Computed values

BaSiO3 (C2/c, monoclinic) by r²SCAN => magnetic moment 0.00 μB/atom
CoAuO2 (P6_3/mmc, hexagonal) by r²SCAN => magnetic moment 0.00 μB/atom
Ca2ZrTiGe2O10 (P-1) by HSE => V/N 12.7 Å^3/atom
Sr3Si2As4 (C2/c) by a fit to the RPA's screening (on r²SCAN's bands) => inverse screening length 1.18 Å⁻¹